First-principles data

monoclinic Ca4Ge5Si2 in P2/m by r2SCAN -> imaginary part of the dielectric constant due to interband transitions at 3 eV 12, imaginary part of the dielectric constant due to interband transitions at 5 eV 7.1
V2AlSb3 in P-4m2 by r2SCAN -> imaginary part of the dielectric constant due to interband transitions at 0.5 eV 23, imaginary part of the dielectric constant due to interband transitions at 0.75 eV 21, imaginary part of the dielectric constant due to interband transitions at 1 eV 19, imaginary part of the dielectric constant due to interband transitions at 1.25 eV 24, imaginary part of the dielectric constant due to interband transitions at 1.5 eV 22, imaginary part of the dielectric constant due to interband transitions at 2 eV 24
Ti6MoGa in P-6m2 by r2SCAN -> imaginary part of the dielectric constant due to interband transitions at 0.5 eV 69, imaginary part of the dielectric constant due to interband transitions at 0.75 eV 58, imaginary part of the dielectric constant due to interband transitions at 1 eV 55, imaginary part of the dielectric constant due to interband transitions at 1.25 eV 54, imaginary part of the dielectric constant due to interband transitions at 1.5 eV 36, imaginary part of the dielectric constant due to interband transitions at 2 eV 24
orthorhombic Ca5Mg2In in Pbam by r2SCAN -> imaginary part of the dielectric constant due to interband transitions at 0.5 eV 93, imaginary part of the dielectric constant due to interband transitions at 0.75 eV 56, imaginary part of the dielectric constant due to interband transitions at 1 eV 34, imaginary part of the dielectric constant due to interband transitions at 1.25 eV 18, imaginary part of the dielectric constant due to interband transitions at 1.5 eV 12, imaginary part of the dielectric constant due to interband transitions at 2 eV 7.7
cubic ZrRuPtZn in F-43m by r2SCAN -> imaginary part of the dielectric constant due to interband transitions at 3 eV 21, imaginary part of the dielectric constant due to interband transitions at 5 eV 11
Ti3N2 in P-3m1 by r2SCAN -> imaginary part of the dielectric constant due to interband transitions at 3 eV 9.9, imaginary part of the dielectric constant due to interband transitions at 5 eV 5.8
orthorhombic NbNi3Pd2 in Cmmm by r2SCAN -> imaginary part of the dielectric constant due to interband transitions at 0.5 eV 65, imaginary part of the dielectric constant due to interband transitions at 0.75 eV 42, imaginary part of the dielectric constant due to interband transitions at 1 eV 45, imaginary part of the dielectric constant due to interband transitions at 1.25 eV 58, imaginary part of the dielectric constant due to interband transitions at 1.5 eV 54, imaginary part of the dielectric constant due to interband transitions at 2 eV 35
LaPtAuIn in F-43m by r2SCAN -> imaginary part of the dielectric constant due to interband transitions at 3 eV 11, imaginary part of the dielectric constant due to interband transitions at 5 eV 7.3
monoclinic CuAu5Ga4 in C2/m by r2SCAN -> imaginary part of the dielectric constant due to interband transitions at 0.5 eV 115, imaginary part of the dielectric constant due to interband transitions at 0.75 eV 70, imaginary part of the dielectric constant due to interband transitions at 1 eV 59, imaginary part of the dielectric constant due to interband transitions at 1.25 eV 41, imaginary part of the dielectric constant due to interband transitions at 1.5 eV 32, imaginary part of the dielectric constant due to interband transitions at 2 eV 19
monoclinic Na3Cd2IrO6 in C2/m by r2SCAN -> imaginary part of the dielectric constant due to interband transitions at 0.5 eV 21, imaginary part of the dielectric constant due to interband transitions at 0.75 eV 3.6, imaginary part of the dielectric constant due to interband transitions at 1 eV 0.55, imaginary part of the dielectric constant due to interband transitions at 1.25 eV 1.4, imaginary part of the dielectric constant due to interband transitions at 1.5 eV 1.4, imaginary part of the dielectric constant due to interband transitions at 2 eV 1.3
hexagonal HfCu2Zn in P63/mmc by r2SCAN -> imaginary part of the dielectric constant due to interband transitions at 0.5 eV 50, imaginary part of the dielectric constant due to interband transitions at 0.75 eV 32, imaginary part of the dielectric constant due to interband transitions at 1 eV 24, imaginary part of the dielectric constant due to interband transitions at 1.25 eV 18, imaginary part of the dielectric constant due to interband transitions at 1.5 eV 16, imaginary part of the dielectric constant due to interband transitions at 2 eV 13
tetragonal In3Te in I4/mmm by r2SCAN+rVV10 -> imaginary part of the dielectric constant due to interband transitions at 0.5 eV 56, imaginary part of the dielectric constant due to interband transitions at 0.75 eV 69, imaginary part of the dielectric constant due to interband transitions at 1 eV 65, imaginary part of the dielectric constant due to interband transitions at 1.25 eV 59, imaginary part of the dielectric constant due to interband transitions at 1.5 eV 43, imaginary part of the dielectric constant due to interband transitions at 2 eV 34
monoclinic CaSc2Zr3N6 in C2/m by r2SCAN -> imaginary part of the dielectric constant due to interband transitions at 3 eV 3.5, imaginary part of the dielectric constant due to interband transitions at 5 eV 5.0
tetragonal ordered TiIn0.5Ga0.5 in P4/mmm by r2SCAN -> imaginary part of the dielectric constant due to interband transitions at 0.5 eV 28, imaginary part of the dielectric constant due to interband transitions at 0.75 eV 18, imaginary part of the dielectric constant due to interband transitions at 1 eV 19, imaginary part of the dielectric constant due to interband transitions at 1.25 eV 22, imaginary part of the dielectric constant due to interband transitions at 1.5 eV 19, imaginary part of the dielectric constant due to interband transitions at 2 eV 17
BaIn2Sb in P4mm by r2SCAN+rVV10 -> imaginary part of the dielectric constant due to interband transitions at 3 eV 23, imaginary part of the dielectric constant due to interband transitions at 5 eV 4.9
tetragonal ScSbTe in I4/mmm by r2SCAN+rVV10 -> imaginary part of the dielectric constant due to interband transitions at 0.5 eV 26, imaginary part of the dielectric constant due to interband transitions at 0.75 eV 10, imaginary part of the dielectric constant due to interband transitions at 1 eV 17, imaginary part of the dielectric constant due to interband transitions at 1.25 eV 13, imaginary part of the dielectric constant due to interband transitions at 1.5 eV 19, imaginary part of the dielectric constant due to interband transitions at 2 eV 16
rhombohedral La3Ni2Zn7 in R-3m by r2SCAN -> imaginary part of the dielectric constant due to interband transitions at 0.5 eV 102, imaginary part of the dielectric constant due to interband transitions at 0.75 eV 71, imaginary part of the dielectric constant due to interband transitions at 1 eV 40, imaginary part of the dielectric constant due to interband transitions at 1.25 eV 34, imaginary part of the dielectric constant due to interband transitions at 1.5 eV 30, imaginary part of the dielectric constant due to interband transitions at 2 eV 25
Ba4TeI4 in C2/m by r2SCAN+rVV10 -> imaginary part of the dielectric constant due to interband transitions at 3 eV 0.28, imaginary part of the dielectric constant due to interband transitions at 5 eV 2.9
tetragonal Ca2AuIn8 in P4/mmm by r2SCAN -> imaginary part of the dielectric constant due to interband transitions at 3 eV 8.5, imaginary part of the dielectric constant due to interband transitions at 5 eV 3.4
orthorhombic CuC5O2N2H3Br in Pmc21 by r2SCAN+rVV10 -> imaginary part of the dielectric constant due to interband transitions at 0.5 eV 0.54, imaginary part of the dielectric constant due to interband transitions at 0.75 eV 0.15, imaginary part of the dielectric constant due to interband transitions at 1 eV 0.03, imaginary part of the dielectric constant due to interband transitions at 1.25 eV 0.00, imaginary part of the dielectric constant due to interband transitions at 1.5 eV 0.09, imaginary part of the dielectric constant due to interband transitions at 2 eV 0.85
orthorhombic ordered Ga0.1875Al0.8125 in Amm2 by r2SCAN -> imaginary part of the dielectric constant due to interband transitions at 3 eV 6.5, imaginary part of the dielectric constant due to interband transitions at 5 eV 1.3
Sr2Au2Sn in C2/c by r2SCAN -> imaginary part of the dielectric constant due to interband transitions at 0.5 eV 60, imaginary part of the dielectric constant due to interband transitions at 0.75 eV 56, imaginary part of the dielectric constant due to interband transitions at 1 eV 48, imaginary part of the dielectric constant due to interband transitions at 1.25 eV 29, imaginary part of the dielectric constant due to interband transitions at 1.5 eV 21, imaginary part of the dielectric constant due to interband transitions at 2 eV 13
hexagonal barium titanium selenide in P63/mmc by r2SCAN+rVV10 -> imaginary part of the dielectric constant due to interband transitions at 3 eV 7.1, imaginary part of the dielectric constant due to interband transitions at 5 eV 6.7
Sc6Ni2Pd in Immm by r2SCAN -> imaginary part of the dielectric constant due to interband transitions at 0.5 eV 71, imaginary part of the dielectric constant due to interband transitions at 0.75 eV 42, imaginary part of the dielectric constant due to interband transitions at 1 eV 30, imaginary part of the dielectric constant due to interband transitions at 1.25 eV 31, imaginary part of the dielectric constant due to interband transitions at 1.5 eV 27, imaginary part of the dielectric constant due to interband transitions at 2 eV 20